Compound & Symmetry & System & Functional & Remark & Result \\
\hline
MgBeSbH & P3m1 & - & LAK & - & mean density of states in a window of roughly ±0.2 eV centred on E_F 0.108 states/eV per atom \\
TiAuGa & F-43m & -1.2% biaxial strain in the (001) plane & MS2 & - & V/N 18.1 Å3/atom \\
CaRhF6 & R-3 & - & r²SCAN & - & lattice parameter along the a axis 5.248 Å; lattice parameter c 14.64 Å; volumetric mass density 3.665 g cm⁻³; mean nearest-neighbour (NN) spacing 1.958 Å \\
V4MoAl & P4/mmm & - & mTASK & - & mean density of states in a window of roughly ±0.2 eV centred on E_F 0.718 states/eV per atom \\
VW2S4 & C2/m & - & PBEsol & without LO-TO splitting & maximum zone-center phonon frequency (no LO-TO splitting) 401 cm⁻¹ \\
CaCo2Si2 & I4/mmm & +1.2% biaxial strain in the (001) plane & PBEsol & - & mean density of states in a window of roughly ±0.2 eV centred on E_F 0.466 states/eV per atom; E(ε) − E(0) 3.560 meV atom⁻¹; average of the two in-plane principal stresses (tension taken as positive) 3.152 GPa \\
SnCl3Br & Pmn21 & at 3 GPa & GLLB-SC & - & calculated minimum vertical band gap 4.802 eV \\
barium indium oxide & Ima2 & -1% biaxial strain in the (001) plane & r²SCAN & without LO-TO splitting & maximum zone-center phonon frequency (no LO-TO splitting) 652 cm⁻¹ \\